Simulation summary

Q: What does DFT-PBEsol give for Al6MnLa (P4/mmm, #123) (ferromagnetic (100) planes stacked antiferromagnetically)?
A: The magnetization M is 0.0 μB per atom.

Q: What does GLLB-SC give for CdTe (P4_2/mnm, #136) (under +3.38% shear between [001] and [110])?
A: The theoretical bandgap is 1.5 eV.
As measured, unstrained CdTe (F-43m) has a band gap of 1.49 eV (300 K).